Q: What does DD-PBE0 on HSE06 geometries give for substitutional Mn on the Ti site (MnTi) in rutile TiO₂ (space group No. 136) (charge 0, spin 3/2, about D2h symmetry, nucleus: Ti with 6 O at 1.93 to 1.99 Å, 2.93 Å from the atom with the most spin, mean of 2 alike) (remark: hardly checked against measurements for such a metal)?
A: The ⁴⁷Ti Fermi contact term a_iso is -2.23 MHz and the ⁴⁷Ti anisotropic hyperfine coupling b (A∥ = a + 2b) is -0.28 MHz.